Within DFT (r2SCAN), a native O interstitial (Oᵢ) in monoclinic ZrO₂ (μ_tot(q = +1) = 1 μB, μ_tot(q = 0) = 0 μB) (remark: one charge is never the lowest (negative U); the host also self-traps holes; such energies were too low in their lab check) is found to have a vertical hole photoionization energy of the defect in charge state +1 of 1.93 eV.